First-principles data

| Crystal | Symmetry | Method | Modulus of rigidity (G) [GPa] | Elastic modulus [GPa] |
|---|---|---|---|---|
| Mn2Sc2O7 | Fd-3m | r²SCAN | 132 | 333 |
| Ga3Re(NO2)4(NO3)16 | P1 | r²SCAN+rVV10 | 7 | 19 |